Calculated properties

Crystal & Functional & Remark & Result \\
\hline
SiBCaON glass (36.6 at.% Si, 2.5 at.% B, 2.1 at.% Ca, 18.8 at.% O and 40 at.% N) & r2SCAN+rVV10 & a learned potential made the glass & ⟨Z*⟩ of B 2.05 e; ⟨Z*⟩ of Ca 2.43 e; ⟨Z*⟩ of N -2.27 e; ⟨Z*⟩ of O -1.92 e; ⟨Z*⟩ of Si 3.21 e \\
amorphous Zr51Ti39Hf10 oxide & r2SCAN+rVV10 & a learned potential made the glass & ⟨Z*⟩ of Hf 5.14 e; ⟨Z*⟩ of O -2.59 e; ⟨Z*⟩ of Ti 4.97 e; ⟨Z*⟩ of Zr 5.36 e \\
Se-As-Ge glass (22 at.% As and 14 at.% Ge, balance Se) & r2SCAN+rVV10 & a learned potential made the glass & ⟨Z*⟩ of As 1.68 e; ⟨Z*⟩ of Ge 2.45 e; ⟨Z*⟩ of Se -1.11 e \\
hafnium lanthanum tantalum oxide glass (La/(Hf+La+Ta) = 0.23, Ta/(Hf+La+Ta) = 0.19) & r2SCAN+rVV10 & a learned potential made the glass & ⟨Z*⟩ of Hf 4.94 e; ⟨Z*⟩ of La 4.33 e; ⟨Z*⟩ of O -2.49 e; ⟨Z*⟩ of Ta 5.70 e \\
SiAlZrON glass (25.9 at.% Si, 8.4 at.% Al, 5.6 at.% Zr, 29.5 at.% O and 30.7 at.% N) & r2SCAN+rVV10 & a learned potential made the glass & ⟨Z*⟩ of Al 2.85 e; ⟨Z*⟩ of N -2.39 e; ⟨Z*⟩ of O -2.05 e; ⟨Z*⟩ of Si 3.30 e; ⟨Z*⟩ of Zr 4.54 e \\
amorphous Si87Ca13 oxide & r2SCAN+rVV10 & a learned potential made the glass & ⟨Z*⟩ of Ca 2.29 e; ⟨Z*⟩ of O -1.64 e; ⟨Z*⟩ of Si 3.18 e \\
aluminum barium oxide glass (Ba/(Al+Ba) = 0.47) & r2SCAN+rVV10 & a learned potential made the glass & ⟨Z*⟩ of Al 2.48 e; ⟨Z*⟩ of Ba 2.60 e; ⟨Z*⟩ of O -2.00 e \\
SiBaYON glass (26.7 at.% Si, 7.6 at.% Ba, 3.8 at.% Y, 51.9 at.% O and 9.9 at.% N) & r2SCAN+rVV10 & a learned potential made the glass & ⟨Z*⟩ of Ba 2.67 e; ⟨Z*⟩ of N -2.18 e; ⟨Z*⟩ of O -1.86 e; ⟨Z*⟩ of Si 3.14 e; ⟨Z*⟩ of Y 3.58 e \\
Se-As glass (13 at.% As, balance Se) & r2SCAN+rVV10 & a learned potential made the glass & ⟨Z*⟩ of As 1.61 e; ⟨Z*⟩ of Se -0.24 e \\
ITO glass (Sn:In = 80:20) & r2SCAN+rVV10 & a learned potential made the glass & ⟨Z*⟩ of In 3.40 e; ⟨Z*⟩ of O -2.08 e; ⟨Z*⟩ of Sn 4.08 e \\
Te-Sb-Ga-Se glass (27 at.% Sb, 17 at.% Ga and 6 at.% Se, balance Te) & r2SCAN+rVV10 & a learned potential made the glass & ⟨Z*⟩ of Ga 2.46 e; ⟨Z*⟩ of Sb 2.38 e; ⟨Z*⟩ of Se -2.41 e; ⟨Z*⟩ of Te -1.86 e \\
boron silicon aluminum oxide glass (Si/(B+Si+Al) = 0.37, Al/(B+Si+Al) = 0.26) & r2SCAN+rVV10 & a learned potential made the glass & ⟨Z*⟩ of Al 2.68 e; ⟨Z*⟩ of B 2.19 e; ⟨Z*⟩ of O -1.60 e; ⟨Z*⟩ of Si 3.19 e \\
La-Al-O glass (cation ratio La:Al = 52:48) & r2SCAN+rVV10 & a learned potential made the glass & ⟨Z*⟩ of Al 2.66 e; ⟨Z*⟩ of La 3.98 e; ⟨Z*⟩ of O -2.23 e \\
Te-Se-Ge glass (35 at.% Se and 15 at.% Ge, balance Te) & r2SCAN+rVV10 & a learned potential made the glass & ⟨Z*⟩ of Ge 2.52 e; ⟨Z*⟩ of Se -1.32 e; ⟨Z*⟩ of Te 0.17 e \\
aluminum silicon phosphorus oxide glass (Si/(Al+Si+P) = 0.26, P/(Al+Si+P) = 0.19) & r2SCAN+rVV10 & a learned potential made the glass & ⟨Z*⟩ of Al 2.77 e; ⟨Z*⟩ of O -1.66 e; ⟨Z*⟩ of P 3.54 e; ⟨Z*⟩ of Si 3.20 e \\
niobium lanthanum aluminum oxide glass (La/(Nb+La+Al) = 0.27, Al/(Nb+La+Al) = 0.23) & r2SCAN+rVV10 & a learned potential made the glass & ⟨Z*⟩ of Al 3.17 e; ⟨Z*⟩ of La 4.36 e; ⟨Z*⟩ of Nb 5.50 e; ⟨Z*⟩ of O -2.34 e \\
tin magnesium gallium oxide glass (Sn$_{0.76}$Mg$_{0.19}$Ga$_{0.05}$O$_{1.785}$) & r2SCAN+rVV10 & a learned potential made the glass & ⟨Z*⟩ of Ga 2.95 e; ⟨Z*⟩ of Mg 2.19 e; ⟨Z*⟩ of O -2.03 e; ⟨Z*⟩ of Sn 4.03 e \\
B$_6$CN$_3$ glass (2.279 g/cm3) & r2SCAN+rVV10 & a learned potential made the glass & ⟨Z*⟩ of B 1.52 e; ⟨Z*⟩ of C -1.99 e; ⟨Z*⟩ of N -2.36 e \\
zirconium hafnium aluminum oxide glass (Hf/(Zr+Hf+Al) = 0.35, Al/(Zr+Hf+Al) = 0.29) & r2SCAN+rVV10 & a learned potential made the glass & ⟨Z*⟩ of Al 3.06 e; ⟨Z*⟩ of Hf 4.88 e; ⟨Z*⟩ of O -2.36 e; ⟨Z*⟩ of Zr 4.99 e \\
zirconium hafnium yttrium titanium oxide glass (Hf/(Zr+Hf+Y+Ti) = 0.29, Y/(Zr+Hf+Y+Ti) = 0.19, Ti/(Zr+Hf+Y+Ti) = 0.05) & r2SCAN+rVV10 & a learned potential made the glass & ⟨Z*⟩ of Hf 4.94 e; ⟨Z*⟩ of O -2.52 e; ⟨Z*⟩ of Ti 4.64 e; ⟨Z*⟩ of Y 3.98 e; ⟨Z*⟩ of Zr 5.07 e \\
hafnium titanium yttrium oxide glass (Ti/(Hf+Ti+Y) = 0.3, Y/(Hf+Ti+Y) = 0.15) & r2SCAN+rVV10 & a learned potential made the glass & ⟨Z*⟩ of Hf 5.12 e; ⟨Z*⟩ of O -2.52 e; ⟨Z*⟩ of Ti 4.73 e; ⟨Z*⟩ of Y 4.01 e \\
silicon boron aluminum calcium oxide glass (B/(Si+B+Al+Ca) = 0.19, Al/(Si+B+Al+Ca) = 0.08, Ca/(Si+B+Al+Ca) = 0.06) & r2SCAN+rVV10 & a learned potential made the glass & ⟨Z*⟩ of Al 2.69 e; ⟨Z*⟩ of B 2.20 e; ⟨Z*⟩ of Ca 2.33 e; ⟨Z*⟩ of O -1.62 e; ⟨Z*⟩ of Si 3.22 e \\
silicon germanium niobium gallium oxide glass (Ge/(Si+Ge+Nb+Ga) = 0.19, Nb/(Si+Ge+Nb+Ga) = 0.15, Ga/(Si+Ge+Nb+Ga) = 0.11) & r2SCAN+rVV10 & a learned potential made the glass & ⟨Z*⟩ of Ga 2.73 e; ⟨Z*⟩ of Ge 3.36 e; ⟨Z*⟩ of Nb 4.79 e; ⟨Z*⟩ of O -1.74 e; ⟨Z*⟩ of Si 3.39 e \\
amorphous Si62N32H6 at 2.383 g/cm³ & r2SCAN+rVV10 & a learned potential made the glass & ⟨Z*⟩ of H -0.71 e; ⟨Z*⟩ of N -3.05 e; ⟨Z*⟩ of Si 1.66 e \\
amorphous Si55Y40B5 oxide & r2SCAN+rVV10 & a learned potential made the glass & ⟨Z*⟩ of B 2.20 e; ⟨Z*⟩ of O -1.88 e; ⟨Z*⟩ of Si 3.23 e; ⟨Z*⟩ of Y 3.64 e \\
hafnium tantalum silicon oxide glass (Ta/(Hf+Ta+Si) = 0.27, Si/(Hf+Ta+Si) = 0.18) & r2SCAN+rVV10 & a learned potential made the glass & ⟨Z*⟩ of Hf 4.99 e; ⟨Z*⟩ of O -2.30 e; ⟨Z*⟩ of Si 3.60 e; ⟨Z*⟩ of Ta 5.63 e \\
Se-Sb glass (9 at.% Sb, balance Se) & r2SCAN+rVV10 & a learned potential made the glass & ⟨Z*⟩ of Sb 2.54 e; ⟨Z*⟩ of Se -0.25 e \\
amorphous Ge31Se57S12 & r2SCAN+rVV10 & a learned potential made the glass & ⟨Z*⟩ of Ge 2.38 e; ⟨Z*⟩ of S -1.48 e; ⟨Z*⟩ of Se -0.98 e \\
IZO glass (In:Zn = 76:24) & r2SCAN+rVV10 & a learned potential made the glass & ⟨Z*⟩ of In 3.22 e; ⟨Z*⟩ of O -2.15 e; ⟨Z*⟩ of Zn 2.16 e \\
HfAlSiZrON glass (16.3 at.% Hf, 10.8 at.% Al, 6.3 at.% Si, 3.7 at.% Zr, 50.9 at.% O and 11.9 at.% N) & r2SCAN+rVV10 & a learned potential made the glass & ⟨Z*⟩ of Al 2.93 e; ⟨Z*⟩ of Hf 4.62 e; ⟨Z*⟩ of N -2.66 e; ⟨Z*⟩ of O -2.24 e; ⟨Z*⟩ of Si 3.41 e; ⟨Z*⟩ of Zr 4.84 e \\
YAlZrHfON glass (27.9 at.% Y, 4.4 at.% Al, 4 at.% Zr, 3.6 at.% Hf, 52.9 at.% O and 7.2 at.% N) & r2SCAN+rVV10 & a learned potential made the glass & ⟨Z*⟩ of Al 2.68 e; ⟨Z*⟩ of Hf 4.54 e; ⟨Z*⟩ of N -2.96 e; ⟨Z*⟩ of O -2.43 e; ⟨Z*⟩ of Y 3.71 e; ⟨Z*⟩ of Zr 4.52 e \\
amorphous As13Se41S31Te15 & r2SCAN+rVV10 & a learned potential made the glass & ⟨Z*⟩ of As 1.83 e; ⟨Z*⟩ of S -0.74 e; ⟨Z*⟩ of Se -0.40 e; ⟨Z*⟩ of Te 1.05 e \\